Calculated properties

## ReMoPSb3 (Cm)
GGA-PBEsol results
electronic density of states near the Fermi level (within about 0.2 eV): 0.488 states/eV per atom

## BaRhO$_{6}$I (P312), external pressure of 15 GPa
HSE06 hybrid DFT results
remark: doubtful: two programs disagree under PBEsol
volume per atom: 13.4 Å³ per atom